DFT results

According to HSE06, fluorine at an interstitial site neighboring gold on a lattice site (F_i–Au_Si) in silicon-I (total magnetization (μB): 2 for q = 0, 1 for q = -1) (remark: it has rearranged away from the named sites; the spin is unsure; such values missed their lab check) has a lattice relaxation energy in charge state 0, starting from the relaxed structure of charge state -1 of 0.23 eV and a lattice relaxation energy in charge state -1, starting from the relaxed structure of charge state 0 of 0.17 eV. At the DD-r2SCAN level, lithium at an interstitial site (Li_i) in monoclinic hafnia (space group P21/c, #14) (total magnetization (μB): 1 for q = 0, 0 for q = -1) (remark: one charge is never the lowest (negative U); such values missed their lab check) shows a lattice relaxation energy in charge state 0, starting from the relaxed structure of charge state -1 of 0.91 eV, an electron–phonon coupling strength (Huang–Rhys factor) in charge state 0, from the geometry of charge state -1 of 28, an effective phonon energy at charge 0, 0/-1 configuration coordinate of 25 meV, a lattice relaxation energy in charge state -1, starting from the relaxed structure of charge state 0 of 0.76 eV, an electron–phonon coupling strength (Huang–Rhys factor) in charge state -1, from the geometry of charge state 0 of 21 and an effective phonon energy at charge -1, 0/-1 configuration coordinate of 27 meV.